At the hybrid DFT (HSE06) level, YTi₂O₅F in No. 11 shows a theoretical min. direct gap of 5.00 eV.

At the hybrid DFT (HSE06) level, NaBiSe₂ in No. 166 shows a theoretical min. direct gap of 1.83 eV.

At the hybrid DFT (HSE06) level, LiCaAs in No. 129 shows a theoretical min. direct gap of 1.77 eV.

According to r2SCAN+rVV10, NaBeBr3 in C2/c has a theoretical min. direct gap of 5.15 eV.